Task: estimate the r2SCAN result for MgCd2Sb2 (P42/nmc).
Answer: shear modulus 18 GPa and Young's modulus 48 GPa

Q: What does r2SCAN give for KBaYS3 (C2/m, No. 12)?
A: The shear modulus is 28 GPa and the Young's modulus is 71 GPa.

Q: What does r2SCAN give for YRh4B4 (P4_2/n, No. 86)?
A: The shear modulus is 78 GPa and the Young's modulus is 210 GPa.

Q: What does r2SCAN give for V2CO (R-3m)?
A: The shear modulus is 126 GPa and the Young's modulus is 323 GPa.

Task: estimate the r²SCAN+rVV10 result for CaSn4Te5 (R-3m).
Answer: shear modulus 29 GPa and Young's modulus 72 GPa

Q: What does r2SCAN give for calcium pyrotantalate (Ca2Ta2O7) (Imma, No. 74)?
A: The shear modulus is 98 GPa and the Young's modulus is 243 GPa.

Task: estimate the r²SCAN+rVV10 result for LiAsSe2 (Cc).
Answer: shear modulus 18 GPa and Young's modulus 43 GPa

Q: What does r2SCAN give for Sc5O4N (R-3m, No. 166)?
A: The shear modulus is 126 GPa and the Young's modulus is 310 GPa.